First-principles data

* Mn5Mg3O12 (space group P1): PBE crystal density 4.53 g/cc, E_hull (compound itself excluded from the hull) 3 meV/atom, cohesive energy 5.09 eV/atom
* InRh2Pa (space group I4/mmm): r2SCAN E_form -0.7 eV/atom
* Li5NS (space group P4/mmm): DD-r²SCANH calculated energy band gap 3.3 eV
* MoGeSi (space group P4/mmm), no spin: r2SCAN calculated energy band gap 0.0 eV